We ran ωB97X-D3(BJ) on gaseous NH2Cl (name: chloroamine) and found that its E_ZPE is 0.728 eV. We ran ωB97X-D3(BJ) on gaseous MoH2F⁻ (quintet, anion of: fluorodihydridomolybdenum) and found that its E_ZPE is 0.298 eV. We ran ωB97X-D3(BJ) on gaseous Mg(iPr)Cl⁻ (doublet, anion of: chloro(isopropyl)magnesium) and found that its E_ZPE is 2.515 eV. We ran ωB97X-D3(BJ) on gaseous OF⁺ (triplet, cation of: oxygen monofluoride) and found that its E_ZPE is 0.092 eV and its harmonic wave number ν̃_harm is 1480 cm^-1.